## transition state (Al(CH$_3$)$_3$ + Si(OOH)(OSiH$_3$)$_3$ → Al(OOSi(OSiH$_3$)$_3$)(CH$_3$)$_2$ + CH$_4$, gas phase), singlet path; second reactant: a molecular model of a hydroperoxide; surface modeled: silica
ωB97X-D3(BJ) results
remark: another of the model's groups binds in the highest saddle, which may lie too low
length of the breaking Al–C bond: 2.13 Å
order of the breaking aluminum-carbon bond from Mayer analysis: 0.65
length of the breaking H–O bond: 1.26 Å
order of the breaking hydrogen-oxygen bond from Mayer analysis: 0.40
r(Al–O) for the bond being formed: 2.63 Å
forming-bond Al-O Mayer BO: 0.05